DFT (PBEsol) gives hexagonal K1 Li1 Se1 (P-6m2) a mean electron mass of 0.28 electron masses.
PET-OMAD-S (machine-learned potential) gives tetragonal Ga1 Rh1 Ti1 Zn1 (I-4m2) (remark: doubtful: the cell is unstable against strain in DFT) an elastic constant C11 of 229.7 GPa, an elastic constant C12 of 77.20 GPa, an elastic constant C13 of 152.1 GPa, an elastic constant C33 of 164.8 GPa and an elastic constant C44 of 73.98 GPa.
HSE06 hybrid DFT predicts that tetragonal Cu4 Ni1 Ru1 (P4/mmm) has a lowest optical phonon at the zone centre (negative if imaginary) of 77.04 cm⁻¹.
HSE06 hybrid DFT gives monoclinic As2 Sb1 Zn1 (Cm) a calculated band gap of 0.00 eV.
WC gives monoclinic Al2 Ca2 Cd3 Ga2 Zn1 (C2) a density of states within about 0.2 eV of the Fermi level of 0.322 states/eV per atom.
r2SCAN meta-GGA gives MgHfN2 (P3m1) a volume of 12.4 Å³ per atom.
PET-OMat-S (machine-learned potential) gives KNaAl2Si2 (P4mm) an energy of formation of -0.09 eV per atom.
DFT-LDA gives tetragonal O6 Ru1 Sr2 Ti1 (I4/m) (remark: doubtful: it includes the strain energy of another functional's geometry) an energy of formation of -2.91 eV per atom.
SevenNet-0 (machine-learned potential) predicts that rhombohedral Ba2 La1 O6 Ru1 (R-3) (+1.5% biaxial strain in the (0001) plane) (remark: not the ground state; without LO-TO splitting) has a top optical phonon of 681 cm⁻¹.
r2SCAN meta-GGA gives orthorhombic Ga1 Zr5 (Cmmm) an energy of formation of -0.21 eV per atom.
HSEsol gives orthorhombic As3 In4 N1 (Amm2) a density of states within about 0.2 eV of the Fermi level of 0.083 states/eV per atom.
HISS predicts that tetragonal Al4 Ge1 Ir5 (P4/mmm) has a volume of 13.4 Å³ per atom.
HSE06 hybrid DFT gives rhombohedral Hg2 Mg2 S3 Se1 (R3m) (-1% biaxial strain in the (11-20) plane) a lattice constant a of 4.129 Å, a lattice constant c of 40.03 Å, a density of 5.218 g/cm³, a mean distance to the nearest neighbour of 2.497 Å, a shortest distance from Mg to its first shell of neighbours of 2.444 Å and a longest distance from Mg to its first shell of neighbours of 2.572 Å.
r2SCAN meta-GGA predicts that trigonal As1 Cd1 Cl6 Tl1 (P312) (on the lattice of TlCdSbCl6) has a mean distance to the nearest neighbour of 2.635 Å and a mean distance from the As site to its 6 nearest neighbours of 2.536 Å.
r2SCAN meta-GGA gives tetragonal SrSeO4 (strontium selenate) (I41/a) (-0.75% biaxial strain in the (001) plane) (remark: without LO-TO splitting) a top optical phonon of 879 cm⁻¹.
DFT-LDA predicts that cubic Bi1 In1 Sn1 (F-43m) (remark: doubtful) has a density of states within about 0.4 eV of the Fermi level of 0.446 states/eV per atom.
DFT (PBEsol) gives tetragonal Ag1 Al1 Zr6 (P4/mmm) (on the lattice of MgZr6Al) a calculated band gap of 0.00 eV.
HSE06 hybrid DFT predicts that tetragonal Cd1 Mg1 N2 Sr1 (I4mm) has a volume of 17.3 Å³ per atom.
r2SCAN meta-GGA predicts that rhombohedral C2 Ta1 V1 (R-3m) (on the lattice of HfTaC2) has a mean distance to the nearest neighbour of 2.266 Å and a mean distance from the V site to its 6 nearest neighbours of 2.260 Å.
DD-r²SCANH gives 2H-tungsten disulfide (+0.75% uniaxial strain along [11-20]) a calculated band gap of 1.50 eV. In experiments on unstrained WS2 (2H, P63/mmc), the band gap is 1.4 eV (bulk, indirect).
r2SCAN meta-GGA predicts that GaAl2N3 (P3m1) (at 1.5 GPa) has a lattice constant a of 3.113 Å, a lattice constant c of 7.628 Å, a density of 4.297 g/cm³, a mean distance to the nearest neighbour of 1.892 Å, a shortest distance from Ga to its first shell of neighbours of 1.926 Å and a longest distance from Ga to its first shell of neighbours of 1.956 Å.
r2SCAN meta-GGA gives orthorhombic As1 B4 P1 Sb2 (Amm2) a longest distance from Sb to its first shell of neighbours of 2.254 Å.
HISS predicts that rhombohedral Au1 Gd1 S1 Te1 (R-3m) has a net moment of 1.75 μB per atom.
r²SCAN+D3(BJ) gives CaIn2TiO6 (R3) (remark: doubtful) a hole mass (harmonic mean over directions) of 3.903 m_e.